Simulation summary

compound & system & functional & remark & total ionisation cross section σ$_{ion}$ for 100 eV electrons [Å²] & total ionisation cross section σ$_{ion}$ for 200 eV electrons [Å²] & total ionisation cross section σ$_{ion}$ for 500 eV electrons [Å²] & total ionisation cross section σ$_{ion}$ for 1000 eV electrons [Å²] \\
\hline
gaseous PF2Cl & name: chlorodifluorophosphine & binary-encounter-Bethe (BEB) theory on G0W0 levels//ωB97X-D3(BJ) & not checked against measurements & 8.11 & 6.82 & 4.21 & 2.60 \\
gaseous ZrF3(NH2) & name: amidotrifluorozirconium & binary-encounter-Bethe (BEB) theory on G0W0 levels//ωB97X-D3(BJ) & not checked against measurements & 10.1 & 8.94 & 5.74 & 3.61 \\
gaseous AuCl(N2) & name: chloro(dinitrogen)gold & binary-encounter-Bethe (BEB) theory on G0W0 levels//ωB97X-D3(BJ) & not checked against measurements & 12.5 & 10.2 & 6.14 & 3.76 \\
gaseous Al(OEt)3 & name: triethoxoaluminium & binary-encounter-Bethe (BEB) theory on G0W0 levels//ωB97X-D3(BJ) & not checked against measurements & 25.0 & 20.2 & 12.0 & 7.31 \\
gaseous [LiBr]2 & name: lithium bromide dimer & binary-encounter-Bethe (BEB) theory on G0W0 levels//ωB97X-D3(BJ) & not checked against measurements & 11.4 & 8.27 & 4.56 & 2.69 \\
gaseous SiF(OH) & name: fluoro(hydroxo)silicon & binary-encounter-Bethe (BEB) theory on G0W0 levels//ωB97X-D3(BJ) & not checked against measurements & 5.96 & 5.01 & 3.10 & 1.92 \\
gaseous BN & name: boron mononitride & binary-encounter-Bethe (BEB) theory on G0W0 levels//ωB97X-D3(BJ) & not checked against measurements & 3.58 & 2.86 & 1.69 & 1.03 \\
gaseous NbCl5(PH3) & name: pentachloro(phosphine)niobium & binary-encounter-Bethe (BEB) theory on G0W0 levels//ωB97X-D3(BJ) & not checked against measurements & 25.7 & 19.6 & 11.2 & 6.68 \\
gaseous NHEt & name: ethylaminyl radical & binary-encounter-Bethe (BEB) theory on G0W0 levels//ωB97X-D3(BJ) & not checked against measurements & 8.04 & 6.42 & 3.78 & 2.29 \\
gaseous AlH3(AsH3) & name: (arsine)trihydridoaluminium & binary-encounter-Bethe (BEB) theory on G0W0 levels//ωB97X-D3(BJ) & not checked against measurements & 9.01 & 6.51 & 3.55 & 2.09 \\
gaseous NiCl2(OMe2) & name: dichloro(dimethyl ether)nickel & binary-encounter-Bethe (BEB) theory on G0W0 levels//ωB97X-D3(BJ) & not checked against measurements & 16.9 & 14.2 & 8.80 & 5.48 \\
gaseous ZnCl2(thf) & name: dichloro(tetrahydrofuran)zinc & binary-encounter-Bethe (BEB) theory on G0W0 levels//ωB97X-D3(BJ) & not checked against measurements & 20.9 & 17.2 & 10.5 & 6.55 \\
gaseous Si(OH)(OtBu)3 & name: tris(tert-butoxy)(hydroxy)silane & binary-encounter-Bethe (BEB) theory on G0W0 levels//ωB97X-D3(BJ) & not checked against measurements & 43.9 & 35.3 & 20.9 & 12.7 \\
gaseous ReOF4 & name: tetrafluorooxorhenium & binary-encounter-Bethe (BEB) theory on G0W0 levels//ωB97X-D3(BJ) & not checked against measurements & 10.1 & 9.34 & 6.19 & 3.94 \\
gaseous GeH3(SiH3) & name: (silyl)germane & binary-encounter-Bethe (BEB) theory on G0W0 levels//ωB97X-D3(BJ) & not checked against measurements & 8.77 & 6.37 & 3.49 & 2.05 \\
gaseous AsOCl2 & name: dichlorooxoarsenic & binary-encounter-Bethe (BEB) theory on G0W0 levels//ωB97X-D3(BJ) & not checked against measurements & 11.1 & 8.72 & 5.08 & 3.06 \\
gaseous SiH3Br & name: bromosilane & binary-encounter-Bethe (BEB) theory on G0W0 levels//ωB97X-D3(BJ) & not checked against measurements & 8.08 & 5.96 & 3.30 & 1.95 \\
gaseous GaCl2(SMe) & name: dichloro(methanethiolato)gallium & binary-encounter-Bethe (BEB) theory on G0W0 levels//ωB97X-D3(BJ) & not checked against measurements & 15.4 & 12.2 & 7.24 & 4.46 \\
gaseous GeH2Br2 & name: dibromogermane & binary-encounter-Bethe (BEB) theory on G0W0 levels//ωB97X-D3(BJ) & not checked against measurements & 11.7 & 8.62 & 4.77 & 2.82 \\
gaseous CHF=CH & name: 2-fluorovinyl radical & binary-encounter-Bethe (BEB) theory on G0W0 levels//ωB97X-D3(BJ) & not checked against measurements & 5.55 & 4.69 & 2.90 & 1.79 \\
gaseous InH3(CO) & name: carbonyltrihydridoindium & binary-encounter-Bethe (BEB) theory on G0W0 levels//ωB97X-D3(BJ) & not checked against measurements & 8.35 & 6.92 & 4.29 & 2.67 \\
gaseous PdF2 & name: palladium difluoride & binary-encounter-Bethe (BEB) theory on G0W0 levels//ωB97X-D3(BJ) & not checked against measurements; a ground state's spin is unsure & 7.77 & 6.98 & 4.56 & 2.89 \\
gaseous CoF2 & name: cobalt difluoride & binary-encounter-Bethe (BEB) theory on G0W0 levels//ωB97X-D3(BJ) & not checked against measurements & 5.89 & 5.62 & 3.92 & 2.57 \\